DFT results

- Ga3RuSc3Ge2 (P31m), W_Sc, 1-in-9 replacement: OFR2 (remark: doubtful: it includes the strain energy of another functional's geometry) energy of substitution 3.48 eV
- Sb4SeTe5 (R3m), Sn_Sb (site 2 of 4), 1-in-16 replacement: r2SCAN+D3(BJ) energy of substitution -0.33 eV
- MnP-type PtSi, Mo_Pt, 1-in-16 replacement: SOGGA (remark: doubtful: it includes the strain energy of another functional's geometry) energy of substitution 0.68 eV
- InGa3N2As2 (R3m), Si substituting for N (next to 3 Ga and 1 In), 1 in 8: r2SCAN+rVV10 (remark: doubtful) energy of substitution 0.07 eV